* Cr$_{2}$O$_{2}$(TeO$_{3}$) in No. 2: DFT (r2SCAN) bulk modulus 71 GPa
* K$_{2}$Ca$_{4}$AuSnSb$_{2}$ in No. 139: r2SCAN+rVV10 bulk modulus 28 GPa
* Ca3Zn2Ge3 in Cmcm: DFT (r2SCAN) bulk modulus 58 GPa
* LiNi$_{16}$Ge$_{15}$ in No. 6: DFT (r2SCAN) bulk modulus 141 GPa